tetragonal SiGeO4 [I4_1md] was studied in RPBE (remark: doubtful: it includes the strain energy of another functional's geometry), where its energy of mixing from GeO2 and SiO2 in the P42/mnm structure equals 33.33 meV/atom.